Simulation summary

V11Co [#71], under uniaxial strain of -2.4% in the [001] direction; PET-OMat-S (machine-learned potential); volume 13.1 Å³/atom
Sn3Te4 [#166], biaxial ε∥ = -0.75%, (0001) plane; r2SCAN+rVV10; volume 32.7 Å³/atom
In2MnZnF6 [#225], under uniaxial strain of -3% in the [110] direction; DFT (PBEsol); volume 14.3 Å³/atom
Bi3ScS3Te3 [Pm]; r2SCAN+rVV10; volume 29.5 Å³/atom